DFT results

According to PET-OMAD-S (machine-learned potential), In3P2As (space group C222, No. 21) (remark: without LO-TO splitting) has a highest phonon wavenumber at q = 0 (without LO–TO splitting) of 321 1/cm.